Calculated properties

Formula  Symmetry  Method  Result
(001)-oriented monoclinic TiNb<sub>2</sub> surface  C2/m  r2SCAN meta-GGA  surface formation energy 2.04 J/m2
tetragonal MgCdZn<sub>2</sub>Te<sub>4</sub>  I-42m  the study of doping limits (r²SCAN, against HSE06's band edges)  n-type dopability limit below the conduction-band minimum (CBM) 0.109 eV; p-type doping limit above the VBM -0.18 eV
monoclinic GeCl<sub>2</sub>F<sub>2</sub>  C2/c  HSE06 hybrid DFT  calculated VBM–CBM gap 6.14 eV
N1 Sc3 Tl1  Pm-3m, No. 221  r2SCAN meta-GGA  volumetric mass density 6.65 g/cm3; energy above the lowest-energy combination of other phases -110 meV per atom; energy of cohesion 5.00 eV per atom; total density of states (TDOS) at E<sub>F</sub> 0.46 per eV per atom